Computed values

one-shot HSE06 on r²SCAN+rVV10 orbitals and geometries gives a free-standing (001) film of 6 cation layers cut from polar orthorhombic (Pca21) ZrO2 (polar axis c, 1×2 cell, with 2 × (OH⁻ added on the positive face and H⁺ added on the negative face), doped with 1 Hf for Zr per 53 Å² cell, dopants in the outermost cation layer at the polarization's negative face) (remark: not checked against measurements) a solution energy (taking up monoclinic HfO2 and giving off monoclinic ZrO2) of 0.029 eV per Hf.